DFT results

Formula  Symmetry  Case  Functional  Remark  Vertical emission energy for recombination of a conduction band electron with the defect in charge state +1 [eV]  Vertical optical ionization energy, hole to the valence band, initial charge state +1 [eV]
α-quartz silica  P3$_2$21, no. 154  F interstitial, spin state with total moment 0 μB for defect charge +1 and 1 μB for defect charge 0, metastable form of the defect at charge 0  HSE06  the same atoms are lower as another defect; a lower electronic state was found; such energies were too low in their lab check  2.01  5.81